DFT results

crystal	symmetry	method	remark	mean altermagnetic splitting in HSE06 [eV]
chromium orthoborate	Pnma	a study of an altermagnet's splitting in HSE06 (with r2SCAN+U's k-mesh correction)	from a coarse k-mesh	0.021
MnFeCl4	P21212	a study of an altermagnet's splitting in HSE06 (with r2SCAN's k-mesh correction)	from a coarse k-mesh	0.087
BaCu3V2O8(OH)2	C2/m	a test of r2SCAN's magnetic order (no splitting calculated)	-	0.000
Mg3Ni2Al2O8	C2/m	a study of an altermagnet's splitting in HSE06 (with r2SCAN+U's k-mesh correction)	from a coarse k-mesh	0.090